gas-phase reaction CrO2(NEt2)2 → CrO2(NEt2) + NEt2 | a collision-limit estimate on ωB97M(2)//PBE0-D3(BJ) (remark: not checked against measurements; far from the other functionals) | log10 of an upper bound on the high-pressure rate constant in s⁻¹ (200 °C): -10.9 | log10 of an upper bound on the high-pressure rate constant in s⁻¹ (300 °C): -5.4 | log10 of an upper bound on the high-pressure rate constant in s⁻¹ (400 °C): -1.5
gas-phase reaction ZrCl3(SMe) → ZrCl3 + SMe | a collision-limit estimate on r²SCAN-D4//PBE0-D3(BJ) (remark: not checked against measurements) | log10 of an upper bound on the high-pressure rate constant in s⁻¹ (200 °C): -19.7 | log10 of an upper bound on the high-pressure rate constant in s⁻¹ (300 °C): -13.1 | log10 of an upper bound on the high-pressure rate constant in s⁻¹ (400 °C): -8.5
gas-phase reaction Ga(tfac) → Ga + tfac, tfac: trifluoroacetylacetonato | a collision-limit estimate on r²SCAN-D4//PBE0-D3(BJ) (remark: not checked against measurements) | log10 of an upper bound on the high-pressure rate constant in s⁻¹ (200 °C): -30.1 | log10 of an upper bound on the high-pressure rate constant in s⁻¹ (300 °C): -21.8 | log10 of an upper bound on the high-pressure rate constant in s⁻¹ (400 °C): -16.0
gas-phase reaction SnCl4(thf) → SnCl4 + THF, thf: tetrahydrofuran | a collision-limit estimate on ωB97M(2)//PBE0-D3(BJ) (remark: not checked against measurements) | log10 of an upper bound on the high-pressure rate constant in s⁻¹ (200 °C): 12.2